crystal, symmetry, case, method, remark, computed E_gap [eV], measured
BeMgSi2P4, I-4, -, HSE, -, 1.98, -
α-WO3, No. 130, [110] axis strained uniaxially by -3%, HSE, -, 2.53, WO3 (P21/c): band gap = 2.7 eV (n-type)
K2CaZn2Te4, No. 12, -, GGA-PBEsol, -, 1.22, -
HgMgSe2, No. 26, (001) plane strained biaxially by +1.2%, r²SCAN, -, 1.13, -
Mg5InAl, No. 123, -, HSE, -, 0.00, -
MoBr6, No. 162, at p = 4.5 GPa, HISS, -, 0.60, -
CaBa2Br6, R-3m, -, SOGGA, -, 4.01, -
HgPb2Cl4, No. 12, -, DD-RSH-CAM, -, 3.39, -
beta-Mg2SiO4, -, -, optPBE-vdW, -, 4.97, "Mg2SiO4 (forsterite, Pnma): optical gap = 7.5 eV (single crystal, onset of absorption, possibly excitonic, band gap may be higher, optical transmission)"
CdHgSe2, No. 8, (001) plane strained biaxially by +0.75%, GGA-PBEsol, -, 0.00, -
Ba2HgO2Cl2, No. 12, -, HSE, -, 5.09, -
TiAuAg2, I4/mmm, on the lattice of ScAuAg2, HISS, -, 0.00, -
TiV3CN3, No. 221, -, HSEsol, -, 0.00, -
Si3GeCl8, No. 6, -, evGW@r2SCAN, -, 4.54, -
Ba2CaGeTe4, No. 10, at the lattice parameters of Ba2CaSnTe4, DFT-LDA, -, 1.33, -
Hf2MoSb, P4/mmm, -, HSE, -, 0.00, -
BeZnSe2, I-42d, -, HSE, -, 3.62, -
pyrochlore Cd2Sb2O7, -, -, HSE, -, 2.25, -
SrMgO2, No. 152, -, DSH, -, 6.60, -
WSTe, No. 156, -, GGA-PBEsol, -, 0.00, -
CsLi2ScBr6, No. 148, -, SCAN0, -, 5.78, -
KLiSnS2, No. 12, -, N12, -, 1.70, -
hexagonal WSi2, -, -, HSE, -, 0.46, "WSi2 (hexagonal, P6222): band gap = 0.4 eV (film, from temperature dependence of resistivity, resistivity versus temperature)"
ScAg2GaS4, I-4, -, HSE12s, -, 3.11, -
C6N6O3, P63/m, at 1 GPa, DFT-LDA, -, 2.04, -
Au2CuAl, Cmmm, on the lattice of Pd2CuAl, HSE, -, 0.00, -
YLuAgO2, No. 107, -, rVV10, -, 0.00, -
InAlGa2As4, No. 82, -, GW (G0W0 from r2SCAN), -, 1.56, -
HfVTi2N4, I4/mmm, -, HSE, not the ground state; doubtful, 0.00, -
YVN2, No. 166, at the lattice parameters of YTaN2, r²SCAN, -, 0.00, -
Ba2Y2LiAg3, I4mm, -, GGA-PBEsol, -, 0.00, -
TiPdCuIn, No. 216, -, DFT-LDA, -, 0.00, -